Simulation summary

- TaZr2Hf3N6 (#156), C on the N site (site 5 of 6), sublattice concentration 1/24: r2SCAN substitution energy 1.1 eV
- In3Sb2 (10-10) surface (#164), 8.5 Å slab: PBEsol DOS within ~0.2 eV of EF 0.436 states/eV per atom